The reaction O-H* + HfCp(NMe2)3 → O-Hf(NMe2)3* + CpH (HfCp(NMe2)3 = (cyclopentadienyl)tris(dimethylamido)hafnium) on amorphous SiO₂ surface bearing 4.1 OH groups per nm² (A = 1.45 nm², P = 10 Pa) was studied in transition-state theory on HSE06-D3(BJ)//r²SCAN+rVV10 (remark: r2SCAN+rVV10 missed its lab check on sticking probabilities; a lower path may exist; one patch of a glass that a learned potential made; the slab has a lower form; with estimated vibrations), where its log10 of the rate constant of the reaction from the adsorbed state in s⁻¹ (250 °C) equals -4.3.
Within transition-state theory on rev-vdW-DF2//r²SCAN+rVV10, the reaction N-H* + Hf(MeCp)2Me2 → N-Hf(MeCp)Me2* + MeCpH (Hf(MeCp)2Me2 = dimethylbis(methylcyclopentadienyl)hafnium) on amorphous Si₃N₄, surface groups: 4.3 NH₂/nm² + 4.3 NH/nm² (A = 2.33 nm², P = 10 Pa) (remark: this method missed its lab check on sticking probabilities; its edge-sharing tetrahedra may be unusually reactive; one patch of a glass that a learned potential made; the slab has a lower form; with estimated vibrations) is found to have a log10 of the rate constant of the reaction from the adsorbed state in s⁻¹ (250 °C) of -6.4.
The reaction Zr(NMe2)4 → Zr(NMe2)3* + NMe2* (with further changes of bonds; Zr(NMe2)4 = tetrakis(dimethylamido)zirconium) on hydroxylated monoclinic ZrO2(-111), with 4.5 bridging OH per nm² (1.33 nm² cell, gas at 10 Pa) was studied in transition-state theory on rev-vdW-DF2//r²SCAN+rVV10 (remark: this method missed its lab check on sticking probabilities; a lower path may exist; includes a rearrangement of the surface; with estimated vibrations), where its log10 of the rate constant of the reaction from the adsorbed state in s⁻¹ (250 °C) equals 0.1.
Within transition-state theory on rev-vdW-DF2//r²SCAN+rVV10, the reaction RuO4 → RuO3* + O* at a full inhibitor layer of butanethiol (bound by BuSH → C4H9S* + ½ H2; 5.7 per nm²) on bare Ru(0001) (1.57 nm² cell, gas at 10 Pa) (remark: not checked against measurements; each molecule is taken to wait as the bound ion; from a constrained structure, not a true saddle; the adsorbed precursor is ionized, so this holds only at about one per cell; the inhibitors move aside, over an unknown barrier; the rate leaves out the wait in a deeper state, so may be far too fast; the top may be a constrained point on the way into the layer; with estimated vibrations) is found to have a log10 of the rate constant of the reaction from the adsorbed state in s⁻¹ (250 °C) of -2.9.
Within transition-state theory on optB88-vdW//r²SCAN+rVV10, the reaction O-H* + HfCp(NMe2)3 → O-Hf(NMe2)3* + CpH (HfCp(NMe2)3 = (cyclopentadienyl)tris(dimethylamido)hafnium) on amorphous Si₂N₂O (1.7 NH₂/nm², 3.4 OH/nm², 3.4 NH/nm²) (A = 1.18 nm², P = 10 Pa) (remark: r2SCAN+rVV10 missed its lab check on sticking probabilities; its edge-sharing tetrahedra may be unusually reactive; one patch of a glass that a learned potential made; the slab has a lower form; with estimated vibrations) is found to have a log10 of the rate constant of the reaction from the adsorbed state in s⁻¹ (250 °C) of 4.8.
Within transition-state theory on HSE06-D3(BJ)//r²SCAN+rVV10, the reaction HfCl4 → HfCl3* + Cl* at a full inhibitor layer of (dimethylamino)trimethylsilane (bound by SiMe3(NMe2) → SiC3H9* + C2H6N*; 0.8 per nm²) on pristine amorphous HfO₂ (A = 1.19 nm², P = 10 Pa) (remark: not checked against measurements; from a constrained structure, not a true saddle; one patch of a glass that a learned potential made; with estimated vibrations) is found to have a log10 of the rate constant of the reaction from the adsorbed state in s⁻¹ (250 °C) of 11.5.
The reaction O-H* + Ru(EtCp)(NC4H4) → O-Ru(NC4H4)* + EtCpH (Ru(EtCp)(NC4H4) = (ethylcyclopentadienyl)(pyrrolyl)ruthenium) on model native oxide of Mo: a-MoO₃, 4.1 OH nm⁻² (A = 1.46 nm², P = 10 Pa) was studied in transition-state theory on rev-vdW-DF2//r²SCAN+rVV10 (remark: this method missed its lab check on sticking probabilities; one patch of a glass that a learned potential made; with estimated vibrations), where its log10 of the rate constant of the reaction from the adsorbed state in s⁻¹ (250 °C) equals -2.4.
The reaction O-H* + Ru(EtCp)2 → O-Ru(EtCp)* + EtCpH (Ru(EtCp)2 = bis(ethylcyclopentadienyl)ruthenium) at a full inhibitor layer of butylphosphonic acid (bound by BuPO3H2 + OH* → PC4H10O3* + H2O; 5.4 per nm²) on amorphous Al2O3 with 7.2 OH per nm² (1.11 nm² cell, gas at 10 Pa) was studied in transition-state theory on HSE06-D3(BJ)//r²SCAN+rVV10 (remark: not checked against measurements; from a constrained structure, not a true saddle; one patch of a glass that a learned potential made; the reference layer relaxed to a lower form; the slab has a lower form; with estimated vibrations), where its log10 of the rate constant of the reaction from the adsorbed state in s⁻¹ (250 °C) equals -111.8.
The reaction HfCp2Cl2 → Hf(C5H5)2Cl* + Cl* (HfCp2Cl2 = dichlorobis(cyclopentadienyl)hafnium) on bare copper(111) (A = 0.88 nm², P = 10 Pa) was studied in transition-state theory on rev-vdW-DF2//r²SCAN+rVV10 (remark: this method missed its lab check on sticking probabilities), where its log10 of the rate constant of the reaction from the adsorbed state in s⁻¹ (250 °C) equals 7.2.
Within transition-state theory on rev-vdW-DF2//r²SCAN+rVV10, the reaction Mo(NMe2)4 → C8H23MoN4* + H* (by C-H scission; Mo(NMe2)4 = tetrakis(dimethylamido)molybdenum) at a full inhibitor layer of aniline (bound by aniline → C6H6N* + ½ H2; 2.6 per nm²) on bare molybdenum(110) (A = 1.54 nm², P = 10 Pa) (remark: not checked against measurements; an unconfirmed saddle; the inhibitors move aside, over an unknown barrier; with estimated vibrations) is found to have a log10 of the rate constant of the reaction from the adsorbed state in s⁻¹ (250 °C) of -8.2.
The reaction [CH3O]* + HfCl4 → Cl* + [CH3O]HfCl3 at a full inhibitor layer of trimethoxy(propyl)silane (bound by Si(nPr)(OMe)3 → SiC5H13O2* + CH3O*; 1.7 per nm²) on clean (100) surface of TiN (A = 1.78 nm², P = 10 Pa) was studied in transition-state theory on rev-vdW-DF2//r²SCAN+rVV10 (remark: not checked against measurements; from a constrained structure, not a true saddle; its electronic state is in doubt; the top may be a constrained point on the way into the layer; with estimated vibrations), where its log10 of the rate constant of the reaction from the adsorbed state in s⁻¹ (250 °C) equals 9.3.
Within transition-state theory on HSE06-D3(BJ)//r²SCAN+rVV10, the reaction [C5H7O2]* + HfCl4 → Cl* + [C5H7O2]HfCl3* at a full inhibitor layer of acetylacetone (enol) (bound by Hacac + OH* → C5H7O2* + H2O; 2.0 per nm²), less one molecule per cell, on amorphous TiO2 with 4.1 OH per nm² (1.46 nm² cell, gas at 10 Pa) (remark: not checked against measurements; from a constrained structure, not a true saddle; one patch of a glass that a learned potential made; with estimated vibrations) is found to have a log10 of the rate constant of the reaction from the adsorbed state in s⁻¹ (250 °C) of 6.9.
Within transition-state theory on rev-vdW-DF2//r²SCAN+rVV10, the reaction Mo(CO)6 → Mo(CO)5* + CO* at a full inhibitor layer of N,N-dimethylaniline (bound by PhNMe2 → C8H10N* + ½ H2; 2.0 per nm²), less one molecule per cell, on bare tungsten(110) (A = 1.48 nm², P = 10 Pa) (remark: not checked against measurements; from a constrained structure, not a true saddle; other bonds change too; with estimated vibrations) is found to have a log10 of the rate constant of the reaction from the adsorbed state in s⁻¹ (250 °C) of 12.5.
Within transition-state theory on optB88-vdW//r²SCAN+rVV10, the reaction O-[C5H13O2Si]* + HfCl4 → O-HfCl3* + [C5H13O2Si]Cl at a full inhibitor layer of trimethoxy(propyl)silane (bound by Si(nPr)(OMe)3 + H* → SiC5H13O2* + CH4O; 1.6 per nm²) on amorphous Ta₂O₅ surface bearing 4.7 OH groups per nm² (A = 1.27 nm², P = 10 Pa) (remark: not checked against measurements; one patch of a glass that a learned potential made; the slab has a lower form; with estimated vibrations) is found to have a log10 of the rate constant of the reaction from the adsorbed state in s⁻¹ (250 °C) of -6.2.
The reaction O-[C3H9Si]* + Hf(NMe2)4 → O-Hf(NMe2)3* + [C3H9Si]NMe2 (Hf(NMe2)4 = tetrakis(dimethylamido)hafnium) at a full inhibitor layer of (dimethylamino)trimethylsilane (bound by SiMe3(NMe2) + H* → SiC3H9* + C2H7N; 3.4 per nm²), less one molecule per cell, on amorphous InGaZnO₄ surface bearing 6.9 OH groups per nm² (A = 1.16 nm², P = 10 Pa) was studied in transition-state theory on HSE06-D3(BJ)//r²SCAN+rVV10 (remark: not checked against measurements; one patch of a glass that a learned potential made; the slab has a lower form; with estimated vibrations), where its log10 of the rate constant of the reaction from the adsorbed state in s⁻¹ (250 °C) equals -18.2.
The reaction HfI4 → HfI3* + I* (opening one of the surface's Si-Si bonds) on Si(100)-2×1:H, with a single H on every dimer atom (A = 1.18 nm², P = 10 Pa) was studied in transition-state theory on optB88-vdW//r²SCAN+rVV10 (remark: r2SCAN+rVV10 missed its lab check on sticking probabilities; a lower path may exist; with estimated vibrations), where its log10 of the rate constant of the reaction from the adsorbed state in s⁻¹ (250 °C) equals -9.9.
The reaction BuPO3H2 → C4H10O3P* + H* (by C-H scission; BuPO3H2 = butylphosphonic acid) on bare cobalt(0001) (A = 1.47 nm², P = 10 Pa) was studied in transition-state theory on rev-vdW-DF2//r²SCAN+rVV10 (remark: this method missed its lab check on sticking probabilities; with estimated vibrations), where its log10 of the rate constant of the reaction from the adsorbed state in s⁻¹ (250 °C) equals 5.8.
Within transition-state theory on optB88-vdW//r²SCAN+rVV10, the reaction H2 → H* + H* on disordered RuO₂ adlayer on Ru(0001) with surface OH coverage of 3.8 per nm² (model of native RuOx on Ru) (A = 1.57 nm², P = 10 Pa) (remark: r2SCAN+rVV10 missed its lab check on barriers; its electronic state is in doubt; one patch of a glass that a learned potential made; with estimated vibrations) is found to have a log10 of the rate constant of the reaction from the adsorbed state in s⁻¹ (250 °C) of 12.7.